crystal	symmetry	system	method	result
AgMg2AlS4	I-42m	-	r²SCAN	lowest optical-branch frequency at the BZ center (negative for an imaginary mode) 64.04 cm^-1; phonon thermal conductivity along the c-axis at 300 K 4.029 W/m-K
Se3Sr2	I41md, tetragonal	at p = 1 GPa	HSE06	lowest optical-branch frequency at the BZ center (negative for an imaginary mode) 16.89 cm^-1
Ir2CuAl4	R-3m	+0.75% shear strain between [1-100] and [11-20]	PBEsol	lowest optical-branch frequency at the BZ center (negative for an imaginary mode) 69.74 cm^-1
Cd3S3Se2Zn2	R3m, rhombohedral	-	PET-OMat-S (machine-learned potential)	lowest optical-branch frequency at the BZ center (negative for an imaginary mode) 30.00 cm^-1